Simulation summary

cubic nickel oxide [Fm-3m] by r2SCAN+U with the gap of HSE06, with independent particles => film extinction coefficient at 193 nm 1.54, refractive index n of the film at 193 nm 1.40
orthorhombic TiW [Cmmm] by DFT (PBEsol) => bulk modulus B_0 210 GPa
TaO(PO4) [P4/n] by an optimally tuned hybrid (PBE-based) => tuned short-range Hartree–Fock exchange fraction 25.4 %, spread of the Wannier function used for tuning 1.11 Å²
orthorhombic zirconium pentatelluride [Cmcm] by rev-vdW-DF2 => calculated density 6.02 g/cc, decomposition energy ΔE_d (compound minus competing phases) -6 meV atom⁻¹, total DOS at the Fermi energy 0.06 per eV per atom [experiment: density = 6.102 g/cm³ (X-ray lattice constants)]
Na2CuP [Cmcm] by a model fitted to full electron-phonon transport (PBEsol, on bands fitted to HSE06's) => maximum n-type power factor (direction-averaged, from a model fitted to full matrix elements) 7.1 μW/(cm K²)
cubic GdCu6O8Cl [Fm-3m] by r2SCAN+U => mean free path at which the normalized cumulative κ_ph reaches 0.5 at 300 K in r²SCAN+U BTE calculations 57.1 nm, relative weight of four-phonon processes in the scattering of heat-conducting phonons at 300 K (r2SCAN+U Boltzmann transport) 7.0 %
monoclinic AgGeSiP3 [Cc] by HSE06 hybrid DFT => calculated E_g 0.6 eV
La2PtO4 [Cmce] by r2SCAN+rVV10 => calculated E_g 0.8 eV